Simulation summary

When P63/mmc Mg(0001) on P63/mmc LiO(11-20), fit 3 is calculated with r2SCAN+rVV10 (remark: this method failed a lab check: work of separation), the work of separation (WoS) is 7.40 J m⁻². When a Li3NbO4(100) (I-43m)/BaO(100) (Fm-3m) stack is calculated with r2SCAN+rVV10, the work of separation (WoS) is 0.932 J m⁻², the shortest nearest-neighbor distance across the interface is 1.94 Å and the interfacial dipole shift is 2.07 eV. When a ZnxCd1−xSe (x = 0.25)/Cd0.625Mg0.375S0.6875Se0.25Te0.0625 heterostructure on InP(001) is calculated with HSE06 + SOC, the band offset CBM(Cd0.625Mg0.375S0.6875Se0.25Te0.0625) − CBM(Zn0.25Cd0.75Se) is 0.343 eV, the band offset VBM(Zn0.25Cd0.75Se) − VBM(Cd0.625Mg0.375S0.6875Se0.25Te0.0625) is 0.492 eV, the theoretical bandgap of Zn0.25Cd0.75Se is 1.51 eV and the theoretical bandgap of Cd0.625Mg0.375S0.6875Se0.25Te0.0625 is 2.34 eV. When a bilayer with PtS2 on top of MoxW1−xSe2 (x = 0.5) is calculated with r2SCAN+rVV10 with HSE06 band edges (remark: this method failed a lab check: barrier for holes), the band offset VBM(Mo0.5W0.5Se2) − VBM(PtS2) is 1.38 eV. When a TlAsS2(001) (P21/c)/PrOI(001) (P4/nmm) stack is calculated with r2SCAN+rVV10, the work of separation (WoS) is 0.248 J m⁻², the shortest nearest-neighbor distance across the interface is 3.65 Å and the interfacial dipole shift is 0.123 eV. We ran HSE06 + SOC on an In0.1875Al0.5Ga0.3125As/GaAs heterostructure on In0.1875Al0.5Ga0.3125As(110) and found that its band offset CBM(GaAs) − CBM(In0.1875Al0.5Ga0.3125As) is -0.385 eV, its band offset VBM(In0.1875Al0.5Ga0.3125As) − VBM(GaAs) is -0.310 eV, its theoretical bandgap of In0.1875Al0.5Ga0.3125As is 1.71 eV and its theoretical bandgap of GaAs is 1.02 eV. We ran r2SCAN+rVV10 with HSE06 band edges on ZrS2 on WSe2 (remark: this method failed a lab check: barrier for holes) and found that its band offset VBM(WSe2) − VBM(ZrS2) is 1.68 eV. We ran r2SCAN+rVV10 with HSE06 band edges on P-3m1 TiS2(0001) on P-6m2 InSe(0001) and found that its band offset VBM(TiS2) − VBM(InSe) is -0.275 eV and its band offset CBM(TiS2) − CBM(InSe) is -0.762 eV. We ran r2SCAN+rVV10 on I-42d CaGeN2(110) on P-3m1 Pr2O3(01-11), fit 2 and found that its work of separation (WoS) is 1.39 J m⁻², its shortest nearest-neighbor distance across the interface is 1.83 Å and its interfacial dipole shift is 0.0754 eV. When Ge2MnNi3 (space group P63/mmc) is calculated with DFT-r2SCAN, the maximum magnetic moment on an individual atom is 3.85 μB, the saturation magnetization is 0.00 T, the magnitude of the spin polarisation of the Fermi-level density of states is 0.00 % and the energy of the lowest non-ferromagnetic order relative to the ferromagnetic state is -16 meV per magnetic atom. We ran r2SCAN+rVV10 on a Ge(100) (Fd-3m)/LiCl(100) (Fm-3m) stack and found that its work of separation (WoS) is 0.228 J m⁻², its shortest nearest-neighbor distance across the interface is 2.87 Å and its interfacial dipole shift is 0.232 eV. We ran r2SCAN+rVV10 on Ni(111) on TaN-ended TaN(11−21) (ε-TaN structure) and found that its interfacial cleavage energy is 3.38 J m⁻², its W_adh (upper limit 2 × metal surface energy) is 3.38 J m⁻², its Young–Dupré contact angle is 68.3 degrees and its separation between the metal and substrate slabs is 1.93 Å.